Simulation summary

We ran HISS on an O vacancy with added H and F near the interface of amorphous SiO$_2$ on amorphous InGaZnO$_4$ (3.3 Å into the amorphous InGaZnO4 from interface 1) (remark: one site in one model; includes a wider rearrangement of the stack; a lower structure may be missing; not checked against measurements) and found that its H + F binding energy vs. free atoms, positive when bound, at fixed charge state +2 is 7.54 eV, its energy to remove the bound H and F as free atoms, with E$_F$ at the VBM of amorphous InGaZnO$_4$ is 7.54 eV and its E$_{bind}$ (positive = bound) referenced to single H and F atoms in vacuum, E$_F$ = (E$_{VBM}$ + E$_{CBM}$)/2 of a-InGaZnO$_4$ is 7.54 eV.